Calculated properties

1. LaScCu2Ga2 (P-3m1): r²SCAN heat of formation -0.56 eV/atom
2. Au5Al (C2/m): r²SCAN heat of formation -0.14 eV/atom
3. CaZr2H7 (I4mm): r²SCAN heat of formation -0.61 eV/atom
4. Pr2Fe2O3Se2 (I4/mmm): r²SCAN heat of formation -2.19 eV/atom
5. MgGaBr3 (Pnma): r2SCAN+rVV10 heat of formation -1.22 eV/atom
6. Na3AgCl4 (I4/mmm): r²SCAN heat of formation -1.73 eV/atom
7. NbFe6Al5 (Immm): r²SCAN heat of formation -0.17 eV/atom
8. La2CoCu2 (C2/m): r²SCAN heat of formation -0.05 eV/atom
9. La12Ga3N4 (Im-3m): r2SCAN+rVV10 heat of formation -0.86 eV/atom
10. Cs2SeBr4Cl2 (I4/mmm): r2SCAN+rVV10 heat of formation -1.22 eV/atom
11. Rb3Pb2USe6 (C2/m): r2SCAN+rVV10 heat of formation -1.26 eV/atom
12. Ti5TaIn2 (I4/mmm): r²SCAN heat of formation -0.17 eV/atom